According to harmonic transition-state theory on optB88-vdW//rev-vdW-DF2, the reaction CH3* → CH2* + H* on Si-terminated PtSi(011) (axes b < a < c) precovered with 3.8 CH3 per nm² (1.58 nm² cell) (remark: the same calculation in rev-vdW-DF2 missed its lab check on clean surfaces' barriers) has a log10 kf(200 °C) in s⁻¹ of -6.6, a log10 kf(300 °C) in s⁻¹ of -3.3, a log10 kf(400 °C) in s⁻¹ of -1.0 and a 300 °C reverse rate constant per site at unit coverages, log10(k/s⁻¹) of 3.6.

At the r2SCAN level, the recoil ejection of H from the surface of Si(110), with one H on each top Si atom, then modified (added HF: 2.4 per nm²) (kick along the outward normal to the H atom, which has 1 H-Si bond to the surface and lies 0.70 Å below the highest atom, 1.25 nm² cell at 0 K) (remark: this method missed its lab check on differences between elements' cohesive energies) shows a ΔE for removal of neutral H to infinity (all atoms frozen) of 3.64 eV.

According to HSE06 ΔSCF on r²SCAN+rVV10 geometries, an O atom (in C2H6GaO; bonded to H and Ga, and to Ga of the surface; accepting an H bond from O) of the adsorbed product of the step O-GaEt2* + H2O → O-GaEt(OH)* + C2H6 (earlier: GaEt3 binds at O-H and loses Et as C2H6) on hydroxylated β-Ga₂O₃(010) (5.8 terminal OH/nm², 5.8 bridging OH/nm²) (coverage 0.73 per nm²) (remark: not checked against measurements; the product may have lower forms) has an O 1s binding energy shift relative to O bonded to 2 H in gas-phase H₂O of -2.66 eV.

According to r²SCAN on r²SCAN+rVV10 geometries, an O atom (in a molecule with no bond to the surface; bonded to C; one of 3 alike) of intact adsorbed tricarbonyl(1,3-cyclohexadiene)ruthenium on a-Al₂O₃ functionalized with OH at 7.2 groups/nm² (coverage 0.90 per nm²) (remark: one small patch, and a learned potential made the glass; the surface is metastable, as it has a lower form) has a ground-state QTAIM charge of O of -1.17 e, a q_Bader(O) with the core hole (hole charge included) of -0.71 e, a core-hole-induced increase in the adsorbate's Bader electron count (overestimates CT) of 0.06 and a CLS_max − CLS_min for O 1s over like atoms (initial state) of 0.23 eV.